According to HSE06 hybrid DFT, monoclinic Hg2Li3SbO6 [C2/m] has a calculated E_gap of 1.9 eV.

At the r2SCAN meta-GGA level, monoclinic Zn2Au6Pd [C2/m] shows an interband ε_2 averaged over 800–2500 nm of 35.

At the r2SCAN meta-GGA level, tetragonal Ir5TaSc4 [P4/mmm] shows an imaginary part of the interband dielectric function at 0.5 eV of 70, an imaginary part of the interband dielectric function at 0.75 eV of 43, an imaginary part of the interband dielectric function at 1 eV of 40, an imaginary part of the interband dielectric function at 1.25 eV of 30, an imaginary part of the interband dielectric function at 1.5 eV of 25 and an imaginary part of the interband dielectric function at 2 eV of 13.

According to r2SCAN meta-GGA, monoclinic Sn2Ga5In4 [P2/m] has a principal component of the electric field gradient at the tin site of -7.59 ×10²¹ V/m² and a quadrupole asymmetry parameter for tin of 0.55.

At the r2SCAN+SOC level, triclinic Be8Rb6O11 [P-1] shows a spin splitting of the valence band of 0.00 meV, a coefficient α of the SOC-induced valence-band spin splitting of 0.00 eV Å, a CB spin splitting of 0.00 meV and a conduction-band spin-splitting coefficient α of 0.00 eV Å.

According to r2SCAN meta-GGA, Y2Rh2CuSi3 [Amm2] has a formation energy from the elements of -1.0 eV per atom.

According to r2SCAN+rVV10, monoclinic GaHTe [Cm] has a formation energy from the elements of -0.3 eV per atom.

According to r2SCAN+rVV10 shifted to the HSE06 gap, monoclinic C10H13BrN2O4 [P21] has a n(0) of 1.73, an optical permittivity ε_opt of 2.99, a RI at 589 nm of 1.78, a birefringence Δn at long wavelengths of 0.216, a Δn at 589 nm of 0.273 and an Abbe number V_d of 17.